Calculated properties

r2SCAN meta-GGA gives Hf4InN (space group P2/m) a shear modulus μ of 64 GPa and an elastic modulus of 167 GPa. r2SCAN meta-GGA predicts that orthorhombic Li3Mg2NbO6 (space group Fddd, no. 70) has a shear modulus μ of 92 GPa and an elastic modulus of 221 GPa. r2SCAN meta-GGA gives the (11-22) face of hexagonal Sr3La2Pb3 (space group P6_3/mcm, no. 193) a γ_surf of 0.64 J/m^2. r2SCAN meta-GGA predicts that monoclinic KSi8As3 (space group C2/m, no. 12) has a computed direct band gap of 1.05 eV. r2SCAN meta-GGA predicts that the (10-12) surface of Er2RhSi3 (space group P63/mmc) has a γ_surf of 1.65 J/m^2. r2SCAN+rVV10 predicts that orthorhombic CaLa3Ga4 (space group Pmmn, no. 59) has a shear modulus μ of 18 GPa and an elastic modulus of 47 GPa. RPBE gives tetragonal CoCu2Ga7 (space group P4/mnc, no. 128) (slab: large) (remark: −0.90 eV on another face) an E_ads of CO (RPBE) of -1.93 eV. r2SCAN meta-GGA gives the (10-14) surface of K2HF (space group R-3m) an ionization potential of 3.89 eV. r2SCAN+U+rVV10 gives the (101) surface of Li2CuO2 (space group Immm) an ionization potential of 3.66 eV. r2SCAN meta-GGA gives the (10-17) face of rhombohedral Ca2Pd6Si (space group R-3m, no. 166) a γ_surf of 1.41 J/m^2. r2SCAN meta-GGA gives monoclinic Fe5Rh2Pd3 (space group C2/m, no. 12) a shear modulus μ of 62 GPa and an elastic modulus of 168 GPa. HSE06 hybrid DFT gives tetragonal NaBi2OS2Cl (space group P4/nmm, no. 129) a computed E_gap of 1.35 eV.